{"formula": "BeHgZnTe3", "sg": "Imm2", "xc": "hybrid DFT (HSE06)", "calculated Eg [eV]": 1.64}
{"formula": "Au2AgInSb", "sg": "P3m1", "xc": "DFT (LDA)", "remark": "doubtful: it includes the strain energy of another functional's geometry", "formation energy [eV atom⁻¹]": -0.01}